Computed values

Hf₂Sb (space group No. 139), (001)-oriented surface, another cut
functional: r2SCAN+rVV10
surface energy: 1.65 J/m2

ZnSbO₂Cl (space group No. 99), (100)-oriented surface
functional: band alignment in G0W0 (on r2SCAN's bands)
ionisation energy by G0W0: 7.88 eV
electron affinity by G0W0 at the most stable face: 4.24 eV